Calculated properties

elementary step Ti(NH)Br3* → Ti(NH)Br2* + Br* at the N/Ti-terminated (100) surface of TiN by harmonic transition-state theory on RPBE//rev-vdW-DF2 → log10 of the forward rate constant in s⁻¹ at 200 °C 6.8, log10 of the forward rate constant in s⁻¹ at 300 °C 7.9, log10 of the forward rate constant in s⁻¹ at 400 °C 8.6, log10 kb (s⁻¹ per site, unit coverages) at 300 °C 8.4
the reaction MoO(OH)I2* → MoO2I2* + H* on Mo(110) by harmonic transition-state theory on rev-vdW-DF2 (remark: this method missed its lab check on barriers) → log10 of the forward rate constant in s⁻¹ at 200 °C 8.3, log10 of the forward rate constant in s⁻¹ at 300 °C 9.1, log10 of the forward rate constant in s⁻¹ at 400 °C 9.6, log10 kb (s⁻¹ per site, unit coverages) at 300 °C -0.8
bond scission of adsorbed HN(CH3)2 that gives N(CH3)2* and H* on ruthenium (0001) by harmonic transition-state theory on optB88-vdW//rev-vdW-DF2 (remark: the same calculation in rev-vdW-DF2 missed its lab check on barriers) → log10 of the forward rate constant in s⁻¹ at 200 °C 3.5, log10 of the forward rate constant in s⁻¹ at 300 °C 5.3, log10 of the forward rate constant in s⁻¹ at 400 °C 6.5, log10 kb (s⁻¹ per site, unit coverages) at 300 °C 3.0, log10 of the reactive uptake coefficient per gas-surface collision at T = 300 °C -0.2
bond scission of adsorbed O3 that gives O2* and O* on nickel (111) by harmonic transition-state theory on optB88-vdW//rev-vdW-DF2 (remark: the same calculation in rev-vdW-DF2 missed its lab check on barriers; a stray imaginary mode, so a lower structure may lie near; it probably has a faster way to split; no saddle, as the path falls straight to the products) → log10 of the forward rate constant in s⁻¹ at 200 °C 7.1, log10 of the forward rate constant in s⁻¹ at 300 °C 8.1, log10 of the forward rate constant in s⁻¹ at 400 °C 8.7